Computed values

Neutral Zn_Ag (11-fold site) in orthorhombic Sn2ZnAg6 [Immm] (simulation box of 27 atoms) was studied in HSE06 hybrid DFT, where its density of states within about 0.4 eV of the Fermi energy equals 0.265 states/eV per atom.
Neutral Vac_Te in orthorhombic Cu4TeSe5 [Pmmn] (simulation box of 40 atoms) was studied in HSE06 hybrid DFT, where its density of states within about 0.4 eV of the Fermi energy equals 0.395 states/eV per atom.